First-principles data

| formula | case | method | remark | passivation reaction energy (negative if exothermic) exchanging atoms with α-rhombohedral B and Si (Fermi level at mid-gap of Si0.75Ge0.25) [eV] |
|---|---|---|---|---|
| Si dangling bond (backed by two Si and one Ge) with B in place of the Si near the interface of HfO2/SiO2 on Si0.75Ge0.25(001) strained to Si | 0.5 Å into the Si0.75Ge0.25 from interface 1, the upper (001) face of Si0.75Ge0.25 against SiO2 | r2SCAN meta-GGA | one site in one model; not checked against measurements | 0.75 |